r2SCAN+rVV10 gives the etch step (*O)SiF3 + H2O(g) → *OH + SiF3(OH)(g) (H2O breaking the last Si-O back bond; once the site has reacted with 1 HF) on α-quartz SiO$_{2}$(0001) with a geminal silanol density of 9.7 × 10^14 OH/cm² (1.44 nm² supercell) a q$_{Bader}$(Si, reacting atom) at the TS of 3.39 e and a q$_{Bader}$(H, reacting atom) at the TS of 0.64 e.